When YFe₃Co₂ [No. 65] (double counting: fixed, kelvin: 600) is calculated with PBEsol+DMFT at 600 K with a fixed double counting, the DMFT magnetic-ion character of the band-edge states (lesser of the two edge values, 0 if there is no gap or a broad band defines it) is 0.0 %.
When Si₂O₃Cl₂ [No. 150] is calculated with vdW-DF-cx, the E_f is -2.3 eV/atom.
When Li₃AuO₃ [No. 136] is calculated with r2SCAN+rVV10, the net magnetic moment μ is 0.0 Bohr magnetons per atom.
When ZnCrMoS4 [Imm2] is calculated with r²SCAN, the calculated density is 4.44 g cm⁻³, the energy above the convex hull of competing phases is 71 meV atom⁻¹ and the cohesive energy E_c is 4.12 eV/atom.
When Mn₄Ni₄PtGa [No. 166] is calculated with r²SCAN, the cell volume per atom is 13 Å³ per atom.
When LaBe2H7 [P41212] is calculated with r2SCANh, the E_f is -0.2 eV/atom.
In the lab, Mn0.5Fe2.5O4 (alloy, spinel, Fd-3m) shows a saturation moment per atom of 0.643 μB. When MnFe₅O₈ [No. 12] is calculated with r2SCAN+U, the net magnetic moment μ is 0.6 Bohr magnetons per atom.
We ran r2SCAN+rVV10, harmonic on HgAu₂Se₂ [No. 12] and found that its lowest Γ-point optical phonon frequency (r2SCAN, negative if imaginary) is 30 cm⁻¹, its highest optical phonon frequency at the Gamma point calculated with r2SCAN without LO/TO splitting is 241 cm⁻¹, its lowest r2SCAN vibrational frequency among modes that double the unit cell (negative for an imaginary mode) is 2 cm⁻¹, its frequency of the leading phonon instability in r²SCAN (negative, 0 if no mode is unstable) is 0 cm⁻¹, its upper limit of the r2SCAN phonon spectrum is 246 cm⁻¹ and its average phonon frequency (r2SCAN) is 113 cm⁻¹.